Simulation summary

Within r2SCAN+rVV10, the etch step *HfCl2 + HCl(g) → *HfCl2-Cl + H (on 1 O) (HCl splitting its H-Cl bond) on chlorinated monoclinic HfO2(-111), with 2.3 terminal Cl and 6.9 bridging Cl per nm² (at a site where one Hf atom starts bonded to O at 1.98, O at 2.03, O at 2.06, O at 2.17, O at 2.31, Cl at 2.42, Cl at 2.73 Å, 1.31 nm² cell) (remark: includes the strain of a crowded layer) is found to have a length of the new Hf-Cl bond in the product of 2.54 Å.